Calculated properties

BEEF-vdW gives KSr2Nb3O9 in P-3m1 a density of states within about 0.4 eV of the Fermi level of 0.215 states/eV per atom.
BEEF-vdW gives platinum-site iridium in tetragonal Zr$_{2}$PtSi$_{2}$ in P4/mbm, #127 (sublattice concentration 1/6) a density of states within about 0.4 eV of the Fermi level of 0.455 states/eV per atom.
r2SCAN+rVV10 predicts that neutral carbon at an interstitial site in monoclinic Ir$_{4}$Co in C2/m, #12 (periodic cell with 30 atoms) has a density of states within about 0.4 eV of the Fermi level of 0.864 states/eV per atom, a spin polarisation near the Fermi level of -11.06 %, a net spin moment of the cell of 13.82 μB and a largest spin moment on one atom of 1.975 μB.
MS1 predicts that Si substituting for Sb in Rh4Zn3Sb in I4/mmm (1 in 4) has a density of states within about 0.4 eV of the Fermi level of 0.253 states/eV per atom.
r²SCAN gives silicon-site antimony in tetragonal Ag$_{2}$CuSiS$_{4}$ in I-4, #82 (sublattice concentration 1/4) a density of states within about 0.4 eV of the Fermi level of 0.543 states/eV per atom.
DFT-LDA gives a neutral vacancy on the rhodium sublattice (site 3 of 3) in orthorhombic Rh$_{5}$PtAl$_{6}$ in Cmmm, #65 (periodic cell with 36 atoms) a density of states within about 0.4 eV of the Fermi level of 0.320 states/eV per atom.
GGA-PBEsol predicts that a neutral platinum-on-thorium antisite defect in hexagonal ThPtIn in P-62m, #189 (periodic cell with 27 atoms) has a density of states within about 0.4 eV of the Fermi level of 0.566 states/eV per atom.
GGA-PBEsol predicts that neutral lithium at an interstitial site in trigonal CsRbHgF6 in P3m1, no. 156 (27-atom cell) has a density of states within about 0.4 eV of the Fermi level of 0.580 states/eV per atom.